First-principles data

DFT (r2SCAN) gives an O vacancy next to 2 substitutional N on 2 neighboring O sites, near the interface of amorphous Al<sub>2</sub>O<sub>3</sub> on amorphous InGaZnO<sub>4</sub> (0.4 angstroms inside the Al<sub>2</sub>O<sub>3</sub> (amorphous) from interface 2) (remark: one site in one model; includes a wider rearrangement of the stack; a lower state of another sort isn't counted; an unsure charge correction; a lower structure may be missing; involves a charge at which two N have bonded as N2 or its anion; not checked against measurements) a passivation reaction energy (exothermic negative), chemical potentials from N<sub>2</sub> and O<sub>2</sub> molecules, Fermi level at midgap of amorphous InGaZnO<sub>4</sub> of 5.55 eV.